Simulation summary

dissociative electron capture by gaseous NbF2Cl2 to give NbFCl2⁻ and atomic fluorine by ωB97M-V//ωB97X-D3(BJ) (remark: not checked against measurements) => reaction threshold energy from thermochemistry at 0 K 3.80 eV
elementary step CH3CHCHC* + * → CH3CCHC* + H* on Ru(10-15) by harmonic transition-state theory on RPBE//rev-vdW-DF2 => log₁₀ of the forward rate constant k_f (s⁻¹) at 200 °C 10.3, log₁₀ of the forward rate constant k_f (s⁻¹) at 300 °C 10.8, log₁₀ of the forward rate constant k_f (s⁻¹) at 400 °C 11.1, log10 of the backward rate constant in site⁻¹ s⁻¹ at 300 °C and unit coverages 6.9
Si(111), with one H on each top Si atom, ordered monolayer of the alkene C12H7F17 (Si-H* + R-CH=CH2 → Si-CH2CH2R*, R = 1H,1H,2H,2H-perfluorodecyl), 2.23 molecules per nm², 2 per cell by BEEF-vdW on rev-vdW-DF2 geometries (remark: not checked against measurements) => SAM formation energy per molecule vs the unfunctionalized surface and gas-phase precursor (negative if exothermic) -2.04 eV
amorphous multicomponent oxide with In, Ga and Zn cations in a mole ratio of 4:2:3, Ga atom (bonded to 4 O at 1.83 to 1.92 Å), defect-free, quenched sample 6 by r²SCAN (remark: such values missed their lab check; a learned potential made the glass) => C_Q (e²qQ/h) of ⁷¹Ga 20.2 MHz, EFG asymmetry parameter η 0.60